MnCrAlO₄ (No. 74)
functional: MVS
largest spin moment on one atom: 4.452 μB

BeCd₂SeTe₂ (No. 44), (010) slab, 8.5 Å film
functional: PBEsol
ionization energy: 5.03 eV

Ti₃PdPt₂In₃ (No. 174)
functional: r2SCAN
volume: 17.6 Å³/atom

InGa2TeSe2 (P1)
functional: PBEsol+D3(BJ)
computed widest gap near the Fermi level: 0.502 eV
computed gap between filled and empty levels: 0.502 eV

CsUAuSe₃ (No. 63), (110) slab, 8.0 Å film
functional: r2SCAN
net magnetic moment: 0.33 μB/atom

SrH₄N₂ (No. 141), (001) slab, 5.5 Å film
functional: PBEsol+D3(BJ)
electron affinity: 1.63 eV

AgSnSiSe₄ (No. 5)
functional: HSE06
volume: 29.6 Å³/atom

KNaLaNbO₅ (No. 129), Mo-on-Nb substitution, 1 in 4
functional: CAM-B3LYP
remark: doubtful: differences from other cells or methods may come from unequal k-meshes, smearings or other settings
largest spin moment on one atom: 0.528 μB

PtPd₃ (No. 187), Cu-on-Pt substitution, 1 in 9
functional: r2SCAN
substitution energy: -0.15 eV

NdRu4Sb12 (Im-3), Pd substituting for Ru, 12.5% Pd
functional: HSE06
density of states within about 0.4 eV of the Fermi level: 0.153 states/eV per atom
spin polarisation near the Fermi level: 67.36 %
net spin moment of the cell: 6.001 μB
largest spin moment on one atom: 3.149 μB

CaF2 (Fm-3m), Zr substituting for Ca, 1 in 8
functional: TM
net spin moment of the cell: 2 μB
largest spin moment on one atom: 1.327 μB

NiSbAs (No. 31), (100) slab, 9.3 Å film
functional: PBEsol
surface energy: 1.12 J/m2

ordered BaPbHf₁.₅Zr₀.₅O₆ (No. 115)
functional: SCAN
remark: doubtful
hole mass (harmonic mean over directions): 1.585 m_e

Cu₂Sn₃Pb (No. 224)
functional: PBEsol+D3
remark: doubtful: it includes the strain energy of another functional's geometry
formation energy: 0.08 eV/atom

Y₄Mn₃Re₃Ni₂Si₈ (No. 121)
functional: SevenNet-l3i5 (machine-learned potential)
bulk modulus: 137 GPa

CdZn2Se3 (Cc), (010) surface, 18.4 Å film
functional: mBEEF
ionization energy: 6.11 eV

BaY₂Ag₃ (No. 123)
functional: PET-OMat-S (machine-learned potential)
bulk modulus: 45 GPa

ordered In₁.₅Ga₀.₅O₃ (No. 148), Sn-on-Ga substitution (site 1 of 2), 1 in 4
functional: r2SCAN
remark: doubtful
substitution energy: 1.68 eV

BaPdSnSi₂ (No. 107)
functional: HSE06
density of states within about 0.4 eV of the Fermi level: 0.294 states/eV per atom

Ti3Fe2Pd (P4/mmm)
functional: r2SCAN+rVV10
density of states within about 0.2 eV of the Fermi level: 0.527 states/eV per atom

BeCuAgCl4 (I-4)
functional: PET-OMAD-S (machine-learned potential)
shear modulus (Hill average): 7.14 GPa
Young's modulus (Hill average): 19.65 GPa
highest zone-centre vibration of the computed cell: 538.7 cm⁻¹
energy of mixing from BeCu2Cl4 and BeAg2Cl4 in the I-42m structure: 1.384 meV/atom
Poisson's ratio (Hill average): 0.376
longitudinal speed of sound in a polycrystal: 3.217 km/s

Ti₃Sn (No. 221), Cr-on-Sn substitution, 1 in 8
functional: HSE06
remark: doubtful: it includes the strain energy of another functional's geometry
substitution energy: 2.87 eV

ZrZn₃ (No. 221), neutral Zn antisite on the Zr site, 32-atom cell, Zr-rich
functional: PBEsol
formation energy: 2.19 eV

Cu2SiTe3 (Cm)
functional: r2SCAN
lattice constant a: 7.265 Å
lattice constant b: 12.50 Å
lattice constant c: 4.231 Å
density: 5.720 g/cm³
mean distance to the nearest neighbour: 2.537 Å
mean distance from Si to its 4 nearest neighbours: 2.584 Å
experiment: Cu2SiTe3 (cubic): density = 5.47 g/cm³ (possibly tetragonal)